Simulation summary

Crystal  Space group  System  Method  Remark  me* [m_0]
Al1 Ga2 O6 Y1  Cm, #8  -  r2SCAN meta-GGA  -  0.35
ordered Ba0.5Sr0.5HfO3  P4/mmm, #123  +1.6% biaxial strain in the (001) plane, other dimensions held  GGA-PBE  -  0.50
Mo1 O3  -  2D sheet, -1.5% biaxial strain in its plane  GLLB-SC  -  0.54
ordered KCl0.5Br0.5  R-3m, #166  -  r2SCAN meta-GGA  -  0.42
Cd1 Te6 Zn5  C222, #21  -  DFT-LDA  -  0.05
Mg2 Pb1 Se1 Te2  Imm2, #44  -  GGA-PBEsol  doubtful  0.52
KYBiTaO6  P4mm  -  DFT-LDA  -  0.43
Al1 As1 B1 Sb1  R3m, #160  -  r2SCAN meta-GGA  -  0.33
As1 Bi1 O4 S4 Ta2  -  2D sheet, on the lattice of BiPTa2O4S4  GGA-PBEsol  -  0.53
InGaS2  R3m  -1% biaxial strain in the (0001) plane  DFT-LDA  -  0.15
Cd6 S1 Te6 Zn1  Cm, #8  -0.5% biaxial strain in the (100) plane  GGA-PBEsol  -  0.06
orthorhombic ZnSiN2  Pna21  -1% uniaxial strain along [001]  GLLB-SC  -  0.34
Ge2 Se1 Sn1 Te2  P3m1, #156  -  GGA-PBEsol  -  0.18
AuSbS2  R3m  -  vdW-DF  -  0.09
ordered LuGa0.5Al0.5O3  C2/m, #12  -  PBE+D3(BJ)  -  0.37
Nb1 O5 Ta1  P2_1/m, #11  +2.25% shear strain between [001] and [010]  optB88-vdW  -  0.60